At the SevenNet-0 (machine-learned potential) level, Ni4RhW in F-43m, No. 216 shows an incompressibility of 247 GPa.

At the DFT (PBEsol) level, Cs2H2S in C2/c, No. 15 shows an incompressibility of 17 GPa.

At the EAM (force field) level, AgCu in Pmmn, No. 59 shows an incompressibility of 111 GPa.

At the DFT (PBEsol) level, CHf2N2W2 in Imm2, No. 44 shows an incompressibility of 298 GPa.

At the SevenNet-l3i5 (machine-learned potential) level, lanthanum orthoantimonate in I41/a, No. 88 shows an incompressibility of 113 GPa.

According to EAM (force field), MoTa5 in Cmmm, No. 65 has an incompressibility of 200 GPa.

According to PET-OMat-S (machine-learned potential), MnOs5V4 in Amm2, No. 38 has an incompressibility of 233 GPa.

At the DFT (PBEsol) level, CGe4SiSn2 in Pm, No. 6 shows an incompressibility of 69 GPa.

At the DFT (LDA) level, F6ScY in Fm-3m, No. 225 shows an incompressibility of 95 GPa.

At the PET-OMAD-S (machine-learned potential) level, GeO8Sn3 in C2/m, No. 12 shows an incompressibility of 192 GPa.

According to DFT (PBEsol), N4NbTa3 in Pmm2, No. 25 has an incompressibility of 357 GPa.

At the PET-OMAD-S (machine-learned potential) level, AlV in Cmmm, No. 65 (remark: doubtful: it relaxed to a cell whose proportions differ from the given one's by over 8%) shows an incompressibility of 145 GPa.

At the DFT (PBEsol) level, InN4Sc2Y in I4/mmm, No. 139 shows an incompressibility of 189 GPa.

According to PET-OMAD-S (machine-learned potential), LiMg2NTe in P4/mmm, No. 123 has an incompressibility of 70 GPa.

At the hybrid DFT (HSE06) level, GaGeSb2 in R-3m shows an incompressibility of 66 GPa.

According to Stillinger-Weber (force field), CdHg2SeTe2 in P3m1, No. 156 has an incompressibility of 45 GPa.